Task: estimate the DD-RSH-CAM result for lead on the gallium site (Pb_Ga) in zinc blende GaAs.
Answer: d_min(Pb–As), q = +1 2.63 Å, Pb displacement from the ideal lattice site, charge state +1 0.09 Å, d_min(Pb–As), q = 0 2.69 Å, Pb displacement from the ideal lattice site, charge state 0 0.06 Å, d_min(Pb–As), q = -1 2.75 Å and Pb displacement from the ideal lattice site, charge state -1 0.71 Å